DFT results

Q: What does DFT-r2SCAN give for zinc at the titanium position (Zn<sub>Ti</sub>) in titanium disilicide (space group Fddd) (cell axes in order of increasing length a, b, c) (remark: not checked against measurements)?
A: The formation energy relative to the most stable Zn site in the extreme Ti-rich limit, where a native defect has zero formation energy is 3.36 eV, the formation energy relative to the most stable Zn site in the extreme Si-rich limit, where a native defect has zero formation energy is 0.00 eV and the defect formation energy relative to the lowest-energy Zn site, with chemical potentials halfway between their extremes is 0.62 eV.